First-principles data

EAM (force field) run on Al₃Co₂ (space group P-3m1) finished: frequency of the lowest Γ-point optical mode (negative values denote imaginary frequencies) = 168.8 cm-1
DFT-r2SCAN run on Sc₂InN₃ (space group Immm), -0.8% (010) biaxial strain finished: E(ε) − E(0) = 2.022 meV atom⁻¹, average of the two in-plane principal stresses (tension taken as positive) = -3.197 GPa
DFT-PBEsol run on B₅N₄As (space group I-4) finished: elastic tensor component C13 = 147.5 GPa, elastic tensor component C33 = 587.5 GPa, elastic tensor component C44 = 316.3 GPa, Poisson's ratio (Voigt–Reuss–Hill average) = 0.144, hardness (Vickers, empirical estimate) = 41.08 GPa, vL (polycrystal) = 12.38 km s⁻¹
DFT-r2SCAN run on NbRh (space group P4/mmm), sheared by +3.6% between the [100] and [001] axes finished: average DOS within approximately ±0.2 eV of the Fermi level = 0.790 states/eV per atom, mean Fermi speed = 6.259 10⁵ m/s, E(ε) − E(0) = 6.700 meV atom⁻¹, σ_shear = 3.806 GPa